According to WC, MoNb2V (F-43m) has a calculated energy band gap of 0.00 eV.